{"formula": "PbTeO3 (lead(II) tellurite)", "sg": "P4_1", "xc": "r2SCAN", "C16 [GPa]": -7.2}
{"formula": "ZnGaON", "sg": "Pmc21", "xc": "r2SCAN", "ν of the strongest IR band [cm-1]": 429, "IIR of the strongest band [km/mol]": 661, "sum of infrared (IR) band intensities [km/mol]": 2742, "maximum polar LO phonon wavenumber [cm-1]": 779}
{"formula": "BiInSe3", "sg": "Cmc2_1", "case": "holes in the valence band", "xc": "r2SCAN with spin–orbit coupling", "remark": "The undoped crystal's own electrons and holes change the coefficient by 10 μV/K or more up to 10¹⁸ per cm³ at 900 K, and the second set's often at heavier doping and lower temperature too. Those values hang on the gap, and on giving electrons and holes the same relaxation time. r2SCAN usually makes a gap too narrow. HSE06 gives these bands a gap of 1.15 eV", "Seebeck coefficient S at T = 900 K and doping concentration 1e+18 cm⁻³ [μV/K]": 564, "Seebeck coefficient S at T = 900 K and doping concentration 1e+19 cm⁻³ [μV/K]": 514, "Seebeck coefficient S at T = 900 K and doping concentration 1e+20 cm⁻³ [μV/K]": 321, "Seebeck coefficient S at T = 900 K and doping concentration 1e+21 cm⁻³ [μV/K]": 139}
{"formula": "BaLa2PtO5", "sg": "P4/mbm", "xc": "r2SCAN", "maximum polar LO phonon wavenumber [cm-1]": 669}
{"formula": "K2NaAlAs2", "sg": "Ibam", "xc": "r2SCAN and r2SCAN+rVV10", "maximum polar LO phonon wavenumber [cm-1]": 335}
{"formula": "stannite-type Cu2CdSnTe4", "xc": "r2SCAN+rVV10", "vibrational contribution to the free energy at 50 K [meV atom⁻¹]": 20, "vibrational contribution to the free energy at 100 K [meV atom⁻¹]": 13, "vibrational contribution to the free energy at 200 K [meV atom⁻¹]": -15, "vibrational contribution to the free energy at 298 K [meV atom⁻¹]": -55, "vibrational contribution to the free energy at 600 K [meV atom⁻¹]": -222, "vibrational contribution to the free energy at 1000 K [meV atom⁻¹]": -502}
{"formula": "LaTiO2N (LTON)", "sg": "I2_12_12_1", "case": "conduction-band electrons", "xc": "HSE06 with spin–orbit coupling", "Seebeck coefficient S at T = 300 K and doping concentration 1e+18 cm⁻³ [μV/K]": -513, "Seebeck coefficient S at T = 300 K and doping concentration 1e+19 cm⁻³ [μV/K]": -317, "Seebeck coefficient S at T = 300 K and doping concentration 1e+20 cm⁻³ [μV/K]": -146, "Seebeck coefficient S at T = 300 K and doping concentration 1e+21 cm⁻³ [μV/K]": -63}
{"formula": "TiOsP", "sg": "P-62m", "xc": "PBEsol with spin–orbit coupling", "ρa(300 K) [μΩ-cm]": 440, "resistivity parallel to c at 300 K [μΩ-cm]": 86}